First-principles data

zinc blende HfN, under biaxial strain of +1% in the (110) plane | PET-MAD-S 1.6 (machine-learned potential) | strain energy per atom 3.028 meV/atom | direction-averaged in-plane stress σ$_{ip}$ (positive for tension) 3.082 GPa
rutile TiO$_2$, (001) biaxial strain, ε$_∥$ = +1.5%, ε$_⊥$ = 0 | Buckingham (force field) | strain energy per atom 7.453 meV/atom | direction-averaged in-plane stress σ$_{ip}$ (positive for tension) 7.559 GPa
SrPbTi$_2$O$_6$ (Pmm2), +3% [001]/[100] shear strain | MACE-MPA-0 (machine-learned potential) | strain energy per atom 2.200 meV/atom | shear stress τ 1.881 GPa
24R-SiC, under uniaxial strain of +2.4% in the [1$\bar{1}$00] direction | non-SCC DFTB (tight binding) | strain energy per atom 7.618 meV/atom | uniaxial stress (tension positive) 9.071 GPa
MoNa2O6Ti (R3, rhombohedral), biaxially strained by +1.5% in the (0001) plane | PET-OMAD-S (machine-learned potential) | strain energy per atom 3.778 meV/atom | direction-averaged in-plane stress σ$_{ip}$ (positive for tension) 3.435 GPa
Ba$_2$ZrSnO$_6$ (P4/mmm), under biaxial strain of +2.4% in the (110) plane | PBEsol | strain energy per atom 15.36 meV/atom | direction-averaged in-plane stress σ$_{ip}$ (positive for tension) 7.090 GPa
NaCl-type LaP, (001) biaxial strain, ε$_∥$ = +3%, ε$_⊥$ = 0 | PET-OMAD-S (machine-learned potential) | strain energy per atom 23.91 meV/atom | direction-averaged in-plane stress σ$_{ip}$ (positive for tension) 4.570 GPa
Sr$_2$HfTiO$_6$ (Pmm2), under biaxial strain of -2.4% in the (001) plane | SevenNet-0 (machine-learned potential) | strain energy per atom 14.07 meV/atom | direction-averaged in-plane stress σ$_{ip}$ (positive for tension) -6.386 GPa
ordered In$_{0.5}$Ga$_{0.5}$Se (R3m), under uniaxial strain of +2.4% in the [11$\bar{2}$0] direction | LDA | strain energy per atom 3.206 meV/atom | uniaxial stress (tension positive) 1.610 GPa
ZrCl$_4$ (P2/c), under uniaxial strain of +1.2% in the [100] direction | PET-MAD-S 1.6+D3(BJ) (machine-learned potential) | strain energy per atom 0.208 meV/atom | uniaxial stress (tension positive) 0.197 GPa
WNb$_3$S$_8$ (P$\bar{6}$m2), under biaxial strain of -1% in the (0001) plane | PBE+D3(BJ) | strain energy per atom 3.263 meV/atom | direction-averaged in-plane stress σ$_{ip}$ (positive for tension) -2.604 GPa
Ga2Al2SnO8 (C2/m), +1% biaxial strain in the (001) plane | SevenNet-0 (machine-learned potential) | strain energy per atom 2.026 meV/atom | direction-averaged in-plane stress σ$_{ip}$ (positive for tension) 2.858 GPa